First-principles data

Within r2SCAN+rVV10, Cs2RbCrF6 (space group Fm-3m) (remark: doubtful: the cell and its end members may not have kept one structure) is found to have a mixing energy relative to Rb3CrF6 and Cs3CrF6 in the Fm-3m structure of -40.27 meV/atom.